| Compound | System | Theory | Remark | IR intensity per cell with the field normal to the surface [km/mol] |
|---|---|---|---|---|
| NH2/NH-terminated β-Si3N4(0001) (6.0 NH2 nm⁻², 6.0 NH nm⁻²) | band of the Si-Cl stretch of Cl bonded to Si (mixed with the torsion of NH2 bonded to Si; skeletal bend at Si bonded to two C, Cl and N; one mode per cell) at the reacting site after the step N-H* + SiMe3Cl → N-SiMe2Cl* + CH4, supercell cross-section 1.5 nm² | rev-vdW-DF2 | not checked against measurements; the product may have lower forms; less sure, as it couples to atoms that were held | 0.4 |
| Si(110) slab with H atoms on the remaining surface sites | band of the bend of SiH bonded to Ge and two Si (2 modes per cell) at the reacting site before the step Cl* + H* → HCl(g) (at two bonded surface atoms (Ge-Cl and Ge-H)), supercell cross-section 1.3 nm² | r2SCAN+rVV10 | not checked against measurements; this method's intensities are noisy on Si and Ge, and weak ones by twofold or more | 2.1 |
| α-cristobalite SiO2(101) with a surface NH2 density of 4.9 nm⁻² | band of the twist of NH2 bonded to Hf and Si (mixed with the wag of NH2 bonded to Hf and Si; the lower in wavenumber of 2 such; one mode per cell) at the reacting site after the step N-H* + HfCl4 → N-HfCl3* + HCl, supercell cross-section 1.6 nm² | rev-vdW-DF2 | not checked against measurements; one of several forms of this termination; the product may have lower forms | 35 |
| hydroxylated monoclinic HfO2(-111), with 2.3 terminal OH and 2.3 bridging OH per nm² | band of the O-H stretch of weakly hydrogen-bonded OH bonded to Hf (one mode per cell) at the reacting site before the step (O)2HfCl2* + H2O → (O)2HfCl(OH)* + HCl (earlier: HfCl4 binds at O-H and loses Cl as HCl, then the grafted group loses Cl as HCl to another O-H), 1.3 nm² cell | PBEsol | not checked against measurements | 18 |
| Ge(100)-(2×1) with coadsorbed OH and H (one pair per dimer, all OH along one edge of the dimer row) | band of the bend of OH bonded to Ge (the lower in wavenumber of 2 such; one mode per cell) at the reacting site after the step O-H* + Hf(NEtMe)4 → O-Hf(NEtMe)3* + HNEtMe, supercell cross-section 1.3 nm² | r2SCAN+rVV10 | not checked against measurements; this method's intensities are noisy on Si and Ge, and weak ones by twofold or more; the product may have lower forms | 21 |
| hydroxylated (0001) surface of α-Al2O3 at a bridging OH coverage of 15.3 nm⁻² | band of the O-H stretch of hydrogen-bonded OH bonded to two Al and Hf (one mode per cell) at the reacting site after the step O-H* + Hf(OMe)4 → O-Hf(OMe)3* + MeOH, supercell cross-section 1.4 nm² | PBEsol | not checked against measurements; the product may have lower forms | 0.4 |
| hydrogen-terminated diamond (111) surface with one H on each surface C | band of the antisymmetric C-H stretch of CH3 bonded to Si (6 modes per cell) at the reacting site after the step C-H* + SiMe3(NMe2) → C-SiMe3* + HNMe2, supercell cross-section 0.9 nm² | r2SCAN+rVV10 | not checked against measurements; the product may have lower forms | 31 |
| hydrogen-covered (100) face of Si0.5Ge0.5 (2×1 phase, one H bound to each dimer atom) | band of the antisymmetric C-H stretch of CH3 bonded to N (the lower in wavenumber of 2 such; 9 modes per cell) at the reacting site after the step Si-H* + Hf(NMe2)4 → Si-Hf(NMe2)3* + HNMe2, supercell cross-section 1.2 nm² | rev-vdW-DF2 | not checked against measurements; one random arrangement of the alloy; the product may have lower forms | 110 |